subsurface interstitial N beneath the ferromagnetic Ni(111) surface (the most weakly bound atom of an adsorbed layer of 4.2 N atoms/nm² (2 per cell), with the others left on the surface, most stable site up to 2.15 Å deep) was studied in BEEF-vdW on rescaled rev-vdW-DF2 geometries (remark: the same calculation in rev-vdW-DF2 missed its lab check on pure metals), where its energy referenced to nitrogen adsorbed on the surface equals 0.61 eV.

A germanium atom occupying a tellurium lattice site in zinc-blende cadmium(II) telluride was studied in r2SCAN+rVV10 with HSE06 band edges (remark: may be too deep), where its ZPL (e⁻ capture at q = +2) equals 1.18 eV.

Within HSE06, In on Hf's site next to interstitial H in monoclinic HfO2 [P21/c] (net spin 1 μB at charge -1 and 0 μB at charge -2, in a metastable form at charge -1) (remark: one charge is never the lowest (negative U); the pair isn't bound at some charges; such energies were too low in their lab check) is found to have a vertical luminescence energy for conduction-band electron capture, initial defect charge -1 of 0.61 eV and a vertical optical transition energy for electron ionization at q = -2 of 4.49 eV.

Within optB88-vdW//rev-vdW-DF2, the reaction Ni(tmeda)Cl2* → NiCl2* + tmeda* on Al/Ni-terminated NiAl(110) precovered with 7.3 CH3 per nm² (1.64 nm² cell, tmeda: tetramethylethylenediamine) (remark: the same calculation in rev-vdW-DF2 missed its lab check on clean surfaces' barriers; the clean surface's value is doubtful; DFT didn't follow the whole path; it binds differently on the clean surface) is found to have a difference in gas-referenced transition-state energy between the covered and clean surfaces (covered − clean) of 0.84 eV.

the reaction AlH2(acac)* → AlH2* + acac* on Al/Cu-terminated θ-CuAl2(101) (acac: acetylacetonate) was studied in rev-vdW-DF2 (remark: DFT didn't follow the whole path), where its TS Al···O distance (bond cleavage) equals 1.95 Å, its absolute value of the transition-state imaginary frequency, frozen slab equals 121 cm⁻¹, its q_ads(TS), net Bader charge equals -0.74 e and its ΔZPE‡ (forward) equals -0.04 eV.

A Ga atom (with a share of the trapped electrons; neighbours O at 1.87, 1.92 and 1.93 Å; nearest metal Ga at 2.50 Å; 1.6 Å from the defect) at an O vacancy with one H 2.2 Å away (charge -1; as H on metal; the missing O was bonded to 3 Ga; the metals nearest to the vacant site are Ga at 1.6 Å, Ga at 1.6 Å, Ga at 2.5 Å, Ga at 3.2 Å and Ga at 3.3 Å) in amorphous indium gallium zinc oxide with an atomic ratio of In:Ga:Zn = 1:3:2 was studied in HSE06 on r2SCAN geometries (remark: such values missed their lab check; a learned potential made the glass; metals trap two of the electrons, and in HSE06 such forms are almost never as stable as charge +1), where its C_Q (e²qQ/h) of ⁷¹Ga equals -22.5 MHz and its quadrupole asymmetry parameter η equals 0.61.

Within r2SCAN-D4//ωB97X-D3(BJ), the gas-phase insertion Si(CH3)3(N(CH3)2) + SiHCl → CH3N(CH3)Si(CH3)2SiHClCH3 is found to have an enthalpy of reaction at 298 K of -207.1 kJ mol⁻¹.

The oxygen-boron pair (O_C–B_C) in cubic diamond (carbon) (charge 0, spin 1/2, about Cs symmetry, nucleus: C with 3 C at 1.48 Å, with the most spin) was studied in r2SCAN on HSE06 geometries, where its local spin population from Voronoi analysis equals 0.678 electrons.

A Ga atom (bonded to 4 O at 1.81 to 1.87 Å) (the 2nd highest in coupling of 3 such) in amorphous indium gallium zinc oxide with an atomic ratio of In:Ga:Zn = 2:3:1 (defect-free, quenched sample 7) was studied in r2SCAN with semicore states (remark: such values missed their lab check; a learned potential made the glass), where its C_Q (e²qQ/h) of ⁷¹Ga equals -6.8 MHz.

Within r2SCAN, an Ga atom dissolved interstitially in amorphous TaB₂ (relaxed from the largest voids, mean over sites) (remark: a learned potential made the glass) is found to have a net Bader charge on Ga at the saddle point of the lowest-barrier jump of 0.06 e, a Ga Bader volume in the transition state for the lowest-barrier migration hop of 13.6 Å^3, a local magnetic moment of Ga at the transition state of the lowest-barrier jump of 0 μB and a closest-atom distance from Ga at the transition state of the lowest-barrier diffusion hop of 2.02 Å.

Within optB88-vdW//rev-vdW-DF2, splitting of chemisorbed MoI₄ into adsorbed MoI₃ and an iodine adatom on Si-terminated Mo₅Si₃(110) (remark: this method puts whole depositions too far uphill) is found to have a reaction energy with each species adsorbed separately of -2.23 eV.

In migration by the vacancy mechanism in Ti3SiC2 [P63/mmc] (on Si's site, paired with a vacancy of Si) was studied in r2SCAN, where its Bader charge of In in the lowest-energy configuration equals -0.63 e, its magnetic moment of In in the lowest-energy state equals 0 μB, its ΔV_rel (ground state) equals 8.2 Å^3, its shortest In-Ti distance in the lowest-energy state equals 2.77 Å and its shortest In-Si distance in the lowest-energy state equals 3.04 Å.

Within transition-state theory with Eckart tunneling on PBE0-D3(BJ)//ωB97X-D3(BJ), the gas-phase conversion of Mo(OH)₂Cl₃ to Mo(OH)₃Cl₂ via protonolysis by H₂O with release of HCl (remark: the same calculation in ωB97M-V missed its lab check on rates) is found to have a log10(k∞/cm³ molecule⁻¹ s⁻¹) at 100 °C of -15.6, a log10(k∞/cm³ molecule⁻¹ s⁻¹) at 200 °C of -15.3, a log10(k∞/cm³ molecule⁻¹ s⁻¹) at 300 °C of -15.0 and a log10(k∞/cm³ molecule⁻¹ s⁻¹) at 400 °C of -14.8.

An O atom (of a hydroxyl; neighbours Ga at 1.88 Å (which has 4 O), Ga at 1.91 Å (5 O); H at 0.984 Å; 0.98 Å from the defect) at interstitial H (charge +1; as a hydroxyl; nearest metals Ga at 2.6 Å, Ga at 2.6 Å, Ga at 2.7 Å, Ga at 3.1 Å and In at 3.3 Å) in amorphous In-Ga oxide (In:Ga = 1:2) (1 eV broadening, energy scale calibrated to ZnO's measured peak) was studied in r2SCAN with a full core hole (remark: such values missed their lab check; a learned potential made the glass; includes a lasting rearrangement of the glass), where its O K-edge absorption onset at a cross section of 0.25 Mb equals 534.37 eV, its O K-edge XAS centroid (528–548 eV) equals 539.72 eV and its X-ray energy at which the O K-edge absorption has its only peak equals 538.2 eV.

Within PBEsol on r2SCAN geometries, a rhenium atom occupying a titanium lattice site in titanium disilicide [#70] (rich limits set by the pure elements or spontaneous vacancies, ignoring other compounds) (remark: not checked against measurements) is found to have a solution energy of Re under Ti-rich conditions, relative to bulk Re of 0.46 eV and a solution energy of Re under Si-rich conditions, relative to bulk Re of -1.55 eV.

The etch step (*Si)3Si(OH) + HBr(g) → (*Si)2SiBr(OH) + *SiH (HBr breaking the Si-Si back bond) on Si(111), with one OH on each top Si atom (1.15 nm² cell) was studied in r2SCAN+rVV10, where its post-reaction outward dipole of the simulation cell minus that of the pre-reaction surface (any gas-phase product excluded) equals -0.21 e Å.

Within r2SCAN, the vacancy-calcium pair (v_O–Ca_Ga) in monoclinic gallium sesquioxide (on the O site with 3 Ga neighbours at a mean 1.91 Å and the Ga site with 6 O neighbours at a mean 2.00 Å, net spin 0 μB at charge +1 and 1 μB at charge 0) (remark: one charge is never the lowest (negative U); this method missed its lab check) is found to have a charge-state transition level (+/0) referenced to the VBM of 2.55 eV and a charge-state transition level (+/0) under the CBM of 0.47 eV.

Within r2SCAN+rVV10//rev-vdW-DF2, the decomposition of surface-bound MoOCl₄ to surface-bound MoOCl₃ and Cl on Si-terminated Mo₃Si(110) bearing an Cl precoverage of 7.4 per nm² (1.35 nm² cell) (remark: the same calculation in rev-vdW-DF2 missed its lab check on clean surfaces' barriers; the layer rearranges into a higher form than its reference, and a lower one may exist; any barrier to entering the layer is left out; only an estimate, as no saddle converged) is found to have an Ea,app (from the gas-phase reactant) of -0.02 eV.

the reaction Ni(tmeda)Cl2* → Ni(CH3N(CH2)CH2CH2N(CH3)CH3)Cl2* + H* on Ni/Si-terminated NiSi(111) precovered with 7.8 Ni per nm² (1.54 nm² cell, tmeda: tetramethylethylenediamine) was studied in rev-vdW-DF2 (remark: this method missed its lab check on clean surfaces' barriers; an adsorbed state may be short-lived; it may split as it lands), where its activation energy from the adsorbed reactant equals 1.07 eV.

Within B3LYP-D4/C-PCM with no outer waters, [Cd(C₁₀H₁₂N₂O₈)(H₂O)]²⁻(aq) (distorted pentagonal bipyramidal, singlet, ligand bound by 2 amine N and 4 carboxyl O; ligand, in any protonation state: ethylenediaminetetraacetate) is found to have an internuclear distance between the most positively charged H and the O bonded to it of 0.970 Å, a zero-point energy of 681.6 kJ mol⁻¹ and a number of atoms directly bonded to the cadmium atom of 7.

a free-standing (101) film of 8 cation layers cut from polar orthorhombic (Pca21) ZrO2 (polar axis c, with 1 HF taken up on each face per 37 Å² cell) was studied in r2SCAN on r2SCAN+rVV10 geometries (remark: not checked against measurements; it may have no barrier to the lower form; sensitive to the arrangement of H; only metastable), where its vacuum level of the positively polarized surface relative to the negatively polarized surface equals -1.96 eV.

Within HSE06, Ge on Al's site next to Li on Al's site in wurtzite AlN [P63mc] (charge 0, spin 1/2, about Cs symmetry, nucleus: N with 4 Al at 1.89 to 1.90 Å, 2.88 Å from the atom with the most spin) is found to have a spin-up minus spin-down p occupation in the atom's PAW sphere of 0.032 electrons.

The reaction PH2C(CH3)3(g) → PHC(CH3)3* + H* (dissociative adsorption; PHC(CH3)3 goes to the In atom and H to the As atom) at two bonded surface atoms (bare In and bare As) on bare InAs(110) (1.57 nm² cell) was studied in rev-vdW-DF2//r2SCAN+rVV10 (remark: r2SCAN+rVV10 missed its lab check on barriers), where its ΔE‡ (from the adsorbed state) equals 1.43 eV, its transition state energy with respect to the isolated reactants equals 0.52 eV and its reverse reaction barrier equals 0.93 eV.

the reaction PtF₆* → PtF₅* + F* on Si-terminated PtSi(011) (axes b < a < c) precovered with 2.5 H per nm² (1.58 nm² cell) was studied in rev-vdW-DF2 (remark: this method missed its lab check on clean surfaces' barriers; the clean surface's value is doubtful; further bonds break past the saddle), where its difference in gas-referenced transition-state energy between the covered and clean surfaces (covered − clean) equals -0.03 eV.